First-principles data

Compound  Space group  System  Method  Remark  Result
Si-terminated bare CoSi2(111) surface (outermost trilayer Si-Co-Si)  -  Al atom (bonded to C and 2 Cl, and to Co of the surface) of intact adsorbed AlMeCl2, surface coverage 0.91 nm⁻²  r²SCAN on r²SCAN+rVV10 geometries  at best metastable, as a reacted form is lower  Bader effective charge of aluminum in the ground state 2.17 e; Bader charge of Al with the core hole (hole charge included) 1.56 e; adsorbate's uptake of Bader electrons in response to core ionisation (overstates the charge transfer) 1.26
tetragonal O3SrTi  I4/mcm, #140  substitutional Al impurity at the Ti site neighboring H in an interstitial position, charge 0, atom: Al with 6 O at 1.86 to 1.95 Å, part of the defect  r2SCAN meta-GGA  -  ground-state partial charge on aluminum from Bader analysis 2.52 e
wurtzite AlN  P6_3mc, #186  substitutional Ga impurity at the Al site neighboring a substitutional Ge impurity at the Al site, net charge +1 e  r2SCAN meta-GGA  -  Bader charge of one Al atom 3.9 Å from the defect center 2.41 e; Al Bader charge (mean of 2 atoms, 4.1 Å from defect centre) 2.41 e; Bader charge of one N atom 4.4 Å from the defect center -2.41 e; Al Bader charge (mean of 2 atoms, 4.4 Å from defect centre) 2.41 e; Bader charge of one Al atom 4.5 Å from the defect center 2.42 e
bare w-ZnO(10-10)  -  Al atom (in C2H6Al; bonded to 2 C, and to 2 O of the surface) of the adsorbed product of the step AlMe3 → AlMe2* + Me*, surface coverage 0.75 nm⁻²  r²SCAN on r²SCAN+rVV10 geometries  the product may have lower forms  Bader effective charge of aluminum in the ground state 2.37 e; Bader charge of Al with the core hole (hole charge included) 2.56 e; adsorbate's uptake of Bader electrons in response to core ionisation (overstates the charge transfer) 0.31
fluorinated (-111) surface of monoclinic HfO2 with 18.3 F atoms per nm²  -  Al atom (bonded to 3 Cl, and to F of the surface) of intact adsorbed AlCl3, surface coverage 0.76 nm⁻²  r²SCAN on r²SCAN+rVV10 geometries  the surface is metastable, as it has a lower form; a bond of the surface opens  Bader effective charge of aluminum in the ground state 2.42 e; Bader charge of Al with the core hole (hole charge included) 2.66 e; adsorbate's uptake of Bader electrons in response to core ionisation (overstates the charge transfer) 0.15
Ta2O5 (amorphous, 4.7 surface OH per nm²)  -  Al atom (in CH3Al; bonded to C, and to 3 O of the surface) of the adsorbed product of the step O-H* + O-AlMe2* → (O)2AlMe* + CH4 (earlier: AlMe3 monomer binds at O-H and loses Me as CH4), surface coverage 0.79 nm⁻²  r²SCAN on r²SCAN+rVV10 geometries  one small patch, and a learned potential made the glass; the surface is metastable, as it has a lower form; the product may have lower forms  Bader effective charge of aluminum in the ground state 2.41 e; Bader charge of Al with the core hole (hole charge included) 2.73 e; adsorbate's uptake of Bader electrons in response to core ionisation (overstates the charge transfer) 0.38
hexagonal BN  -  substitutional Al impurity at the B site neighboring antisite N on the B sublattice, at the measured lattice, charge 0, atom: Al with 4 N at 1.75 to 2.08 Å, part of the defect  r2SCAN meta-GGA  -  ground-state partial charge on aluminum from Bader analysis 2.40 e
hexagonal La2O3(0001) hydroxylated to 10.0 OH groups/nm²  -  Al atom (in C2H5Al; bonded to C, and to 3 O of the surface) of the adsorbed product of the step O-H* + O-AlEt2* → (O)2AlEt* + C2H6 (earlier: AlEt3 monomer binds at O-H and loses Et as C2H6), surface coverage 0.83 nm⁻²  r²SCAN on r²SCAN+rVV10 geometries  one of several forms of this termination; the surface is metastable, as it has a lower form; the product may have lower forms; a little less sure, as it converged slowly  Bader charge of Al with the core hole (hole charge included) 2.70 e; adsorbate's uptake of Bader electrons in response to core ionisation (overstates the charge transfer) 0.39
pristine (0001) facet of α-phase Al2O3  -  surface Al atom (bonded to 3 O, and to N of the adsorbate; 0.4 Å above the adsorbate-free surface's top heavy atom; Al-O 1.72 to 1.73 Å, Al-adsorbate N 1.99 Å) beside intact adsorbed Ta(NMe2)5, surface coverage 0.73 nm⁻²  r²SCAN on r²SCAN+rVV10 geometries  partly dissociated, with a bond stretched by over 18%; at best metastable, as a reacted form is lower  Bader effective charge of aluminum in the ground state 2.46 e; Bader charge of Al with the core hole (hole charge included) 2.92 e